crystal  symmetry  case  functional  remark  calculated E$_{gap}$ [eV]  experiment
WTeSe  P63mc  -  DD-RSH-CAM with spin-orbit coupling  -  1.12  -
aluminum  P4$_1$32  -  r²SCAN  -  0.00  Al (Fm-3m): band gap = 0 eV (a metal, no gap)
F$_4$La$_2$LiO$_8$Ta$_2$Y  P2/c  -  HSE06  -  5.86  -
nickel vanadium oxide (NiV$_3$O$_6$)  R$\bar{3}$  -  r²SCAN  -  0.00  -
Tl4ScIn3S8  Cc  -  HSE06  -  2.57  -
ordered GeTe$_{0.5}$Se$_{0.5}$  R3m  -  HSE06  -  0.37  -
bismuth indate  Pnma  -  HSE06  -  3.18  -
GaAlSeS  P63mc  start: r²SCAN  GW (G0W0@r2SCAN)  -  2.71  -
Rb2KGaO(O2)2  P-1  -  HSE06  -  4.63  -
K$_2$O$_8$P$_2$Zr  P$\bar{3}$  -  HSE06  -  6.63  -
Co-Rh-Pd compound Co$_3$Rh$_2$Pd$_4$  R$\bar{3}$m  -  r²SCAN  -  0.00  -
lithium magnesium niobium phosphide (Li$_5$MgNbP$_4$)  Pmmn  -  HSE06  -  1.73  -
barium magnesium orthosilicate  P6$_3$  -  r²SCAN  -  4.85  -
copper beryllium titanium telluride (Cu$_2$BeTiTe$_4$)  P$\bar{4}$2m  -  HSEsol  -  1.66  -
magnesium ferrite  P2/c  -  HSE06  -  3.04  -
PbSn7Te8  Fm-3m  -  HSE06  without spin-orbit coupling  0.20  -
Han purple  Pc  -  HSE06  -  4.24  -
Li-Th-Tl compound LiThTl$_2$  Fm$\bar{3}$m  -  BEEF-vdW  -  0.00  -
CuGe$_2$Hf$_2$Se$_6$  Pmn2$_1$  -  r2SCAN+D4  -  0.00  -
Bi$_{16}$NiO$_{56}$PtTi$_{14}$  C2  -  HSE06  -  1.84  -
O$_{28}$PaS$_4$TcTe$_6$  P1  -  HSE06  -  2.67  -
BeCu$_2$SiTe$_4$  I$\bar{4}$  -  r2SCAN+rVV10  -  0.81  -
silver copper iodide (AgCu$_3$I$_4$)  R3m  -  HSE06  -  2.47  -
calcium ruthenium oxide (Ca$_{39}$RuO$_{40}$)  P4/m  -  HSE06  -  3.71  -